Computed values

| Formula | Space group | System | Method | Electron deformation potential [eV] |
|---|---|---|---|---|
| Cd3Te2S | Cmc21, orthorhombic | temperature: 900, bands: hse06, carriers: electrons, doping: 19 | strained cells' levels (r2SCAN, without spin-orbit coupling) | 5.0 |